C1 Ca1 N2 in R3̄m by PBEsol → electron effective mass m* 0.60 m_0
F6 Na1 Sb1 in Fm3̄m, at 6 gigapascals by LDA → electron effective mass m* 0.80 m_0
BeZn2S3 in P3m1, +3% biaxial strain in the (10-10) plane by PBEsol → electron effective mass m* 0.21 m_0
wurtzite AlN in P63mc, at 3 GPa by mBJ → electron effective mass m* 0.34 m_0
Cd1 Te1, ε_biax = -2.4% in the (001) plane by PBEsol → electron effective mass m* 0.06 m_0 [experiment: unstrained Cd1 Te1 (F-43m): electron mass 0.11 m_e (density-of-states)]
K1 Li1 Te1 in P4/nmm, at 2 gigapascals by vdW-DF-C09 → electron effective mass m* 0.24 m_0
B6P in R-3m by r²SCAN → electron effective mass m* 0.36 m_0
O1 Zn1, ε_biax = +3.6% in the (0001) plane by PBE+D3(BJ) → electron effective mass m* 0.16 m_0 [experiment: unstrained O1 Zn1 (wurtzite, P63mc): electron mass 0.23 m_e (band mass, high-frequency limit, cyclotron resonance)]
Al1 As1, [001] axis strained uniaxially by -0.5% by PBE+D3(BJ) (remark: doubtful: the result may have an error that comes from the set-up or the analysis) → electron effective mass m* 0.33 m_0 [experiment: unstrained Al1 As1 (F-43m): electron mass 0.34 m_e (300 K, density-of-states, per valley)]
tetragonal rutile SnO₂ by GLLB-SC → electron effective mass m* 0.25 m_0 [experiment: electron mass 0.3 m_e (density-of-states)]
scheelite-type ZrGeO₄ by PBEsol → electron effective mass m* 0.86 m_0
antifluorite Li2Se in Fm-3m by RPBE → electron effective mass m* 0.38 m_0
3C-SiC in F-43m, +1.2% uniaxial strain along [110] by MS2 (remark: doubtful: the result may have an error that comes from the set-up or the analysis) → electron effective mass m* 0.30 m_0 [experiment: unstrained SiC (cubic, F-43m): electron mass 0.345 m_e (average mass at X valley)]
C2 Hf1 Si1 in R3m by PBEsol (remark: doubtful) → electron effective mass m* 0.43 m_0
Al1 Ga2 N3 in P3m1 by PBE+SOC → electron effective mass m* 0.19 m_0
ordered Mg₀.₅Zn₀.₅Te in P4̄m2, ε_biax = +0.5% in the (001) plane by MS2 → electron effective mass m* 0.16 m_0